When AlGaTa2O8 (Cm) is calculated with DFT-r2SCAN (remark: doubtful), the me* is 1.37 m_0. When Pb3Cd2Se5 (R-3m) is calculated with DFT-PBEsol, the me* is 0.18 m_0. We ran DFT-PBEsol on Ga3Al5P7As (R3m) and found that its me* is 0.35 m_0. When Pb4SSe2Te (C2/m) (biaxially strained by +0.75% in the (001) plane) is calculated with DFT-r2SCAN (remark: doubtful), the me* is 0.16 m_0. We ran r²SCAN+D3(BJ) on Bi6S4Se2Te3 (Cm) and found that its me* is 0.16 m_0. We ran GAM on PbSb2S4 (R-3m) and found that its me* is 0.27 m_0. When orthorhombic antimony selenide (Pnma) is calculated with r²SCAN+D3(BJ), the me* is 0.37 m_0. When it is measured, the electron mass is 2.2 m_e. We ran DFT-PBEsol on Mg2SSe (P3m1) and found that its me* is 0.22 m_0. We ran DFT-PBEsol on Cd4Mg3S6Se (R3m) and found that its me* is 0.17 m_0. When YNaSn2S4 (P2/m) is calculated with EV93 (remark: doubtful), the me* is 0.47 m_0. When CsRb3Gd4O8 (R-3m) is calculated with DFT-HSE06, the me* is 0.54 m_0. We ran DFT-r2SCAN on Na2NiO2 (Immm) (biaxially strained by -1.5% in the (100) plane) and found that its me* is 1.35 m_0. We ran DFT (LDA) on As2SeTe2 (R-3m) and found that its me* is 0.08 m_0. When Mg6GeO8 (Fm-3m) (biaxially strained by +0.8% in the (001) plane) is calculated with DFT-r2SCAN, the me* is 0.37 m_0. We ran DFT-r2SCAN on C5Cl3MnO5Sn (P21/c) (+2% biaxial strain in the (001) plane, other dimensions held) and found that its me* is 2.01 m_0. When NaAlCr2O8 (C2/m) is calculated with DFT-PBEsol, the me* is 2.57 m_0. We ran DFT-r2SCAN on Si2GeC3 (Cm) (biaxially strained by -1.6% in the (100) plane) (remark: doubtful) and found that its me* is 0.42 m_0. We ran DFT-HSE06 on Ca6HfS8 (Fm-3m) (+3% uniaxial strain along [111]) and found that its me* is 0.56 m_0. We ran DFT-r2SCAN on Sc2InGaO6 (R3) (+1.5% uniaxial strain along [11-20], other dimensions held) and found that its me* is 0.43 m_0. We ran DFT-HSE06 on delafossite YCuO2 (R-3m) (+3% biaxial strain in the (0001) plane, other dimensions held) and found that its me* is 0.71 m_0. We ran AM05 on Föppl-structure lithium peroxide (+0.75% axial strain in the [1-100] direction) and found that its me* is 0.89 m_0. When rock-salt rubidium fluoride (Fm-3m) is calculated with DFT-PBEsol, the me* is 0.47 m_0. We ran rev-vdW-DF2 on CoTeCl (P21/m) (remark: doubtful) and found that its me* is 0.56 m_0. When CdI3 (C2) (+2.4% (100) biaxial strain, out-of-plane dimension fixed) is calculated with DFT-r2SCAN (remark: doubtful), the me* is 1.32 m_0. When C14H14Cl2N2O4Pt (C2/c) (at 4.5 GPa) is calculated with HSE06+D3, the me* is 2.75 m_0. When Li2AgF3 (P-3m1) (at 1.5 gigapascals) is calculated with AM05, the me* is 1.04 m_0. We ran DFT-r2SCAN on YAP (yttrium orthoaluminate) (biaxially strained by +2% in the (100) plane) and found that its me* is 1.74 m_0. We ran r²SCAN+D3(BJ) on HP1-silicon disulfide (P2_1/c) ([001] axis strained by -3.6%, remaining dimensions unchanged) and found that its me* is 0.55 m_0. We ran DFT (LDA) on BaP3 (P2_1/c) and found that its me* is 0.65 m_0. When RbCuSi2 (P4_2/mmc) is calculated with DFT-r2SCAN, the me* is 0.20 m_0. We ran GLLB-SC on zincblende magnesium telluride (at 1.5 gigapascals) and found that its me* is 0.38 m_0. We ran DFT-HSE06 on MgCdZn4S6 (P3m1) and found that its me* is 0.21 m_0.